Calculated properties

aluminum nitride (AlN), Ca$_\text{Al}$–V$_\text{N}$ center, q = +1, S = 1/2, approximate Cs symmetry
functional: r2SCAN on HSE06 geometries
N↑ − N↓ summed over all Al atoms: 0.57 electrons
N↑ − N↓ summed over all Ca atoms: 0.16 electrons
N↑ − N↓ summed over all N atoms: 0.27 electrons

α-Al$_2$O$_3$, point defect Mo$_\text{Al}$, Q = +1, S = 1, ~C1
functional: PBEsol on HSE06 geometries
N↑ − N↓ summed over all Al atoms: 0.06 electrons
N↑ − N↓ summed over all Mo atoms: 1.50 electrons
N↑ − N↓ summed over all O atoms: 0.45 electrons